Crystal  Symmetry  Case  Functional  Theoretical band gap [eV]  lab value
HfZrSe$_{10}$  Amm2, #38  biaxially strained by -3.6% in the (001) plane, cell otherwise fixed  r2SCAN+rVV10  0.0  -
TiPtGe  P4/nmm, #129  +2.25% (001) biaxial strain  r2SCAN  0.0  -
MgCdZn$_{2}$S$_{4}$  I$\bar{4}$2m, #121  -  SCAN+rVV10  2.5  -
TaWN$_{2}$  Imm2, #44  -  r2SCAN+SOC  0.0  -
Co$_{3}$PtPd  R3m, #160  magnetic moments reversed on every other (11$\bar{2}$0) plane  AM05  0.0  -
Mg2Cd3SeTe4  Cm  -  GW (G0W0@r2SCAN)  2.3  -
C18H12N4  P-1  +3% biaxial strain in the (001) plane, other dimensions held  non-SCC DFTB+LJ (tight binding)  2.2  -
K$_{2}$N$_{2}$Cl  C2/m, #12  uniaxial strain ε = +1.5% along [100]  v2-sregTM  0.0  -
Fe$_{6}$CoPtNi$_{4}$  Amm2, #38  -  r2SCAN  0.0  -
CO$_{2}$  Pnma, #62  at 3 GPa  HSE06+D3  8.6  -
CuAu-ordered InGaP2  P-4m2  +2.4% biaxial strain in the (001) plane  PBE0@PBE  2.2  unstrained InGaP2 (phase not stated): band gap 1.8 eV
YRu$_{2}$GaC  Cmcm, #63  -  HSE06  0.0  -
Cd5SSeTe3  Cm  +4.5% equibiaxial strain in (001)  HSE06  1.2  -
BiFeO3  R3m  -  PBEsol+DMFT  2.4  -
Cu$_{3}$Se$_{2}$  R32, #155  -  HSE12s  0.0  -
CsKI$_{2}$O$_{6}$  Pm, #6  +1.5% (001) biaxial strain  vdW-DF-cx  3.1  -
HfTi3C2N2  R-3m  -  HSE06  0.0  -
GeBi$_{6}$Te$_{10}$  R$\bar{3}$m, #166  -  LDA  0.5  -
TiNbNi$_{2}$Zn$_{2}$  P$\bar{3}$m1, #164  -1.5% (0001) biaxial strain  PBEsol  0.0  -
CoBr$_{3}$  C2/m, #12  -  EV93  0.9  -
ZrCo5  F-43m  -  LDA  0.0  -
Ti$_{2}$Sb$_{2}$TeSe  Imm2, #44  at 1.5 GPa  r2SCAN+rVV10  0.0  -
NiFe  Pm$\bar{3}$m, #221  -  r2SCAN  0.0  -
CsYO$_{2}$  P6$_{3}$/mmc, #194  at 10 GPa  PBEsol  2.8  -